Calculated properties

* Rb2TaPd3S6 [Fmmm]: r²SCAN calculated bandgap energy 0.00 eV
* PaGeSe [I4/mmm]: r²SCAN calculated bandgap energy 0.00 eV
* orthorhombic Bi3TaO7 [C2221, #20]: GW (G0W0@r2SCAN) calculated bandgap energy 3.57 eV
* thortveitite-type Cu2As2O7: HSE calculated bandgap energy 4.16 eV